{"compound": "Lu1 Se2 Tl1", "space_group": "R-3m", "method": "PET-OMAD-S (machine-learned potential)", "remark": "without LO-TO splitting", "ω_max(Γ) [cm-1]": 150}
{"compound": "Mg1 Se1 Te2 Zn2", "space_group": "Imm2", "method": "PBEsol", "low-frequency dielectric constant": 10.0}
{"compound": "ordered CsYMg0.5Zn0.5Se3", "space_group": "Amm2", "method": "optB88-vdW", "remark": "doubtful: it includes the strain energy of another functional's geometry", "E_f [eV per atom]": -1.70}
{"compound": "ordered Cs1.5Rb0.5CuP", "space_group": "Pm", "system": "(100)-plane biaxial strain: -1.2%", "method": "PBEsol", "lowest zone-center optical phonon frequency (negative if imaginary) [cm-1]": 40.23}
{"compound": "Ag1 Sn2 Te3", "space_group": "Immm", "system": "under uniaxial strain of +2% in the [010] direction", "method": "r2SCAN", "V/N [Å^3/atom]": 29.5}
{"compound": "As2 Be1 Sr2", "space_group": "Cmc2_1", "method": "PBEsol", "remark": "without LO-TO splitting", "ω_max(Γ) [cm-1]": 520}
{"compound": "Sr2SnO3F2", "space_group": "P4/nmm", "method": "HSE06", "computed direct band gap [eV]": 4.215}
{"compound": "Ac1 In1 Se2", "space_group": "P2_1/m", "method": "PBEsol", "polycrystalline transverse sound velocity [km/s]": 2.002, "Debye characteristic temperature from elastic data [K]": 219.2}
{"compound": "Hf3 S2 Se2 Te2", "space_group": "P3m1", "system": "(0001)-plane biaxial strain: -0.75%", "method": "r2SCAN+D3(BJ)", "length of lattice vector a [Å]": 3.746, "c-axis lattice parameter [Å]": 19.05, "mass density [g/cc]": 7.261, "average distance from each atom to its closest neighbor [Å]": 2.652, "minimum first-shell distance around S [Å]": 2.529, "d_max from S to its first coordination shell [Å]": 2.556}
{"compound": "Hf3 S1 Se3 Te2", "space_group": "P3m1", "method": "rVV10", "remark": "without LO-TO splitting", "ω_max(Γ) [cm-1]": 273}
{"compound": "Cu2 Mg1 Se3 Sn1 Te1", "space_group": "Cm", "method": "r2SCAN", "E_f [eV per atom]": -0.55}
{"compound": "ordered BaSe0.25S0.5Te0.25", "space_group": "Pmmm", "method": "PET-MAD-S 1.6 (machine-learned potential)", "remark": "without LO-TO splitting", "ω_max(Γ) [cm-1]": 201}
{"compound": "AlSiS", "space_group": "R-3m", "system": "+1.5% biaxial strain in the (0001) plane, other dimensions held", "method": "r2SCAN+rVV10", "computed direct band gap [eV]": 1.821}
{"compound": "Co1 Mn1 Zn4", "space_group": "P4/mmm", "method": "r2SCAN", "net magnetic moment μ [μB/atom]": 0.87}
{"compound": "InAlB2As4", "space_group": "Pmm2", "method": "PET-OMat-S (machine-learned potential)", "remark": "without LO-TO splitting", "ω_max(Γ) [cm-1]": 569}
{"compound": "LaCdZnAl2", "space_group": "I-4m2", "method": "PET-MAD-S 1.6 (machine-learned potential)", "V/N [Å^3/atom]": 21.3}
{"compound": "Fe1 In2 Si1", "space_group": "P6_3/mmc", "method": "HSE06", "remark": "doubtful: it relaxed to a cell whose proportions differ from the given one's by over 8%", "near-Fermi-level density of states (DOS, window half-width ≈ 0.2 eV) [states/eV per atom]": 0.372, "spin polarization P close to the Fermi level [%]": -7.63, "highest spin magnetic moment among all atomic sites [μB]": 2.969}
{"compound": "AlMo5", "space_group": "Cmmm", "method": "EAM (force field)", "K0 [GPa]": 191}
{"compound": "Br4 Cs1 Ge1 Rb1", "space_group": "I4mm", "system": "(110)-plane biaxial strain: +1%", "method": "r2SCAN+D3(BJ)-ATM", "strain energy per atom [meV/atom]": 0.755, "avg. in-plane stress (+ = tension) [GPa]": 0.319}
{"compound": "B1 In4 P4 Sb1", "space_group": "R3m", "system": "at a pressure of 3 GPa", "method": "AM05", "remark": "doubtful", "near-Fermi-level density of states (DOS, window half-width ≈ 0.2 eV) [states/eV per atom]": 0.128}
{"compound": "Ir1 Mo1 Ti1 V1", "space_group": "F-43m", "method": "rMS-RPBEl", "near-Fermi-level density of states (DOS, window half-width ≈ 0.2 eV) [states/eV per atom]": 0.322, "average band velocity magnitude at EF [10⁵ m/s]": 3.492}
{"compound": "ottemannite Sn2S3", "space_group": "Pnma", "system": "(001)-plane biaxial strain: -0.5%", "method": "r2SCAN+rVV10", "d_max from Sn to its first coordination shell [Å]": 3.408, "strain perpendicular to the (001) plane [%]": 0.556}
{"compound": "MgTi2Ir", "space_group": "Fm-3m", "method": "PET-OMAD-S (machine-learned potential)", "remark": "without LO-TO splitting", "ω_max(Γ) [cm-1]": 344}
{"compound": "monoclinic AlNbO4", "method": "PET-OMAD-S (machine-learned potential)", "Hill-averaged shear modulus GH [GPa]": 76.77, "VRH-averaged elastic modulus E [GPa]": 201.5, "isotropic Poisson ratio (VRH)": 0.312, "longitudinal sound velocity vl (polycrystalline) [km/s]": 8.064, "polycrystalline transverse sound velocity [km/s]": 4.214, "Debye characteristic temperature from elastic data [K]": 617.0}